Within GGA-PBEsol, IrNi3Si2 (P-3m1) is found to have an electronic density of states near the Fermi level (within about 0.2 eV) of 0.405 states/eV per atom. Within GGA-PBEsol, CrMo2CN2 (Imm2) is found to have a magnetization M of 0.38 μB per atom. A sheet of CdCl2 was studied in GGA-PBE, where its ionisation energy equals 8.04 eV. Within PET-MAD-S 1.6 (machine-learned potential), TaSiC2 (R3m) is found to have an elastic stiffness c44 of 78.96 GPa, a Hill-averaged Poisson ratio of 0.279, a longitudinal sound speed in the polycrystalline material of 6.648 km s⁻¹, a v_t (polycrystal) of 3.679 km s⁻¹ and a Debye temperature from elastic constants of 529.9 K. Within r²SCAN, Ga2Al2AsSb3 (R3m) (-2.25% uniaxial strain along [0001], other dimensions held) is found to have an electron effective mass of 0.20 m_e. Within LDA, bcc calcium is found to have an electronic density of states near the Fermi level (within about 0.2 eV) of 1.412 states/eV per atom, a mean carrier speed at the Fermi energy of 2.712 10⁵ m/s and an energy difference ΔE with respect to the I4/mmm phase of 0.00 meV atom⁻¹. Within GGA-PBE, Pb3Zr2SnO9 (Amm2) (constrained to the Pb3Zr2TiO9 lattice) is found to have an electron effective mass of 0.36 m_e. TlCuAl2O4 (P-6m2) was studied in WC, where its electronic density of states near the Fermi level (within about 0.2 eV) equals 0.166 states/eV per atom, its DOS spin polarization near E_F equals -39.22 % and its largest single-site spin moment (m_max) equals 0.142 Bohr magnetons. Li2PbHfSe4 (Pmm2) (1 GPa) was studied in LDA, where its mean atomic volume equals 21.8 Å^3/atom. P-gold(I) bromide was studied in revPBE+D3(BJ), where its hole effective mass (harmonic mean over directions) equals 0.747 m_e. TiTaO4 (Pmn2_1) was studied in vdW-DF, where its E_f equals -3.09 eV/atom. Within PET-OMat-S (machine-learned potential), Ta6CN2 (P-31m) (ordered P-31m structure with 33% unlike-atom pairs) is found to have a bulk elastic modulus of 279 GPa. AuGaS2 (P4/nmm) was studied in GGA-PBE, where its theoretical E_g equals 0.00 eV. SbSe3 (P4/mmm) ([001], [100] shear strain component = +1.8%) was studied in GGA-PBEsol, where its lowest q = 0 optical phonon frequency ν_opt (minus sign if imaginary) equals 39.38 cm-1. Within PET-OMat-S (machine-learned potential), Hf2ZrSiO8 (I-4m2) (ε_biax = -1.5% in the (001) plane) is found to have a mean atomic volume of 12.0 Å^3/atom. Within PBE+D3, SnGe (R3m) (+1.6% biaxial strain in the (0001) plane, other dimensions held) is found to have an electronic density of states near the Fermi level (within about 0.2 eV) of 0.120 states/eV per atom, an elastic strain energy of 4.633 meV atom⁻¹ and an average in-plane stress (σ_xx + σ_yy)/2 (tensile > 0) of 1.513 GPa.